Calculated properties

| Crystal | System | Method | Remark | Preferred charge state with EF at the top of the valence band of monoclinic HfO2 [e] | Defect charge state favoured when the Fermi level sits at the conduction-band minimum of m-HfO2 [e] |
|---|---|---|---|---|---|
| Y on Hf's site near the interface of monoclinic HfO2(001) on amorphous SiO2 | 0.9 Å into the monoclinic HfO2 from interface 2, at a site bonded to 7 O | TASK | one site in one model; shallow levels aren't counted | 1 | -1 |